First-principles data

* hexagonal ZrY<sub>2</sub>Mg<sub>6</sub> (10-10) surface (P6/mmm, hexagonal), 7.7 Å thick film: DFT-r2SCAN average nearest-neighbor distance 3.012 Å, film thickness (nucleus to nucleus) 5.017 Å, shortest interatomic distance d<sub>min</sub> 2.890 Å